DFT results

Compound	Space group	Case	Method	Remark	Result
TaSi2	P6222	B migration by the interstitial mechanism	PBEsol on rescaled r2SCAN geometries	not checked against measurements; by separate channels that join only at a higher energy	migration barrier for diffusion within the (001) plane (without zero-point energy) 1.99 eV; migration barrier for diffusion within the (001) plane (with zero-point energy from r2SCAN) 1.96 eV
Ti2AlC	P63/mmc	N migration by the interstitial mechanism	RPBE on rescaled r2SCAN geometries	not checked against measurements; reaching this path from the most stable site may cost more	migration barrier for diffusion within the (001) plane (without zero-point energy) 1.23 eV; migration barrier for diffusion within the (001) plane (with zero-point energy from r2SCAN) 1.20 eV
TiTaN<sub>2</sub>	I4<sub>1</sub>/amd, no. 141	migration of the H interstitial	PBEsol on rescaled r2SCAN geometries	not checked against measurements; the real crystal is probably full of vacancies, unlike this ideal one; by separate channels that join only at a higher energy	migration barrier for diffusion within the (001) plane (without zero-point energy) 0.65 eV; migration barrier for diffusion within the (001) plane (with zero-point energy from r2SCAN) 0.54 eV
Ta<sub>2</sub>AlC	P6<sub>3</sub>/mmc, no. 194	migration of the B interstitial, at rest B takes a site of C and pushes that atom out	r2SCAN+rVV10 on rescaled r2SCAN geometries	not checked against measurements; the lowest interstitial has a host atom off its site, which may take a high barrier to reach; in the undisturbed crystal it would dissolve less, bind to vacancies more strongly and perhaps move faster; reaching this path from the most stable site may cost more	migration barrier for diffusion within the (001) plane (without zero-point energy) 1.34 eV; migration barrier for diffusion within the (001) plane (with zero-point energy from r2SCAN) 1.29 eV
NbN	P-6m2, no. 187	migration of the C interstitial, at rest C takes a site of N and pushes that atom out	DFT (r2SCAN)	not checked against measurements	migration barrier for diffusion within the (001) plane (without zero-point energy) 2.16 eV; migration barrier for diffusion within the (001) plane (with zero-point energy) 2.10 eV